First-principles data

Task: estimate the HSE06-D3(BJ)//r2SCAN+rVV10 result for the reaction SiH2(g) + CH3* → CH2(SiH3)* (insertion in a surface bond) at a surface C atom on otherwise H-covered 4H-SiC(000-1) (a neighbouring C bears H, 0.98 nm² cell) (remark: not checked against measurements; a structure isn't fully relaxed).
Answer: E_ads of the unreacted molecule (negative = bound) -0.60 eV and energy of the product relative to the separated reactants -2.48 eV

Task: estimate the HSE06 hybrid DFT result for PdIn (Pm-3m) (remark: not checked against measurements).
Answer: combined area of the spin-up and spin-down Fermi surfaces 33.6 Å⁻², ⟨vF⟩ 13.8 ×10⁵ m/s and density of states at the Fermi level 0.263 states/(eV atom)

Q: What does r2SCAN on r2SCAN+rVV10 geometries give for an F atom (bonded to Si of the surface; accepting an H bond from O) of reacted NF3 (split into N (on Si) and 3 × F (on Si)) on OH/H-terminated Si(100)-(2×1) (one of each per dimer, all OH on the same side of the dimer row) (coverage 0.85 × 10¹⁴ cm⁻²) (remark: other products may be lower)?
A: The net Bader charge of the fluorine atom in the ground state is -0.86 e, the QTAIM charge of F in the presence of the core hole, including the hole's charge is -0.04 e and the screening electrons gained by the adsorbate with the core hole (Bader count, which overstates charge transfer) is 0.20.

Task: estimate the r2SCAN meta-GGA result for Ge substituting for Si next to H at an interstitial site in beta-silicon nitride (P63/m) (charge +1, C1 symmetry, local vibrational mode: the 3rd highest of 4, a bend or wag of H across its bond to N).
Answer: ν_harm(¹⁵N) − ν_harm(¹⁴N) for substitution of one N at a distance of 1.07 Å from the defect H -1.7 cm-1

Task: estimate the ωB97M-V without VV10//ωB97X-D3(BJ) result for gaseous TaF5(NCMe) (name: (acetonitrile)pentafluorotantalum) (remark: not checked against measurements).
Answer: static isotropic electronic polarizability α_iso 10.5 Å3

Q: What does BEEF-vdW on rescaled rev-vdW-DF2 geometries give for Pt substituting for one Rh atom 0.7 Å beneath the stepped Rh(211) surface (remark: the same calculation in rev-vdW-DF2 missed its lab check on pure metals)?
A: The substitutional formation energy E_form (Pt supplied by solid platinum, Rh removed to solid rhodium) is -0.32 eV and the segregation energy E_seg with respect to the same type of site at a depth of 4.5 Å (negative if this site is favoured) is -0.28 eV.

Q: What does RPBE-D3//r2SCAN+rVV10 give for TaF5 adsorbed on the fluorinated m-HfO2(-111) surface with a surface F density of 18.3 nm⁻² (non-dissociative adsorption, θ = 0.76 nm⁻²) (remark: not checked against measurements; counts from the monomer, though the vapour can be largely dimers; the surface is metastable, as it has a lower form; a bond of the surface opens)?
A: The E_slab+ads − E_slab − E_ads,free is -0.37 eV.

Task: estimate the rev-vdW-DF2 result for an ordered monolayer of the phosphonic acid C12H11O3P (R-PO(OH)2 → RPO3H* + ½ H2, R = biphenyl-4-yl) on pristine Cu(111) (Γ = 5.21 molecules nm⁻², 2/cell).
Answer: mean number of adsorbate–substrate bonds 2 per molecule and mean bond length between adsorbate O and surface Cu 2.01 Å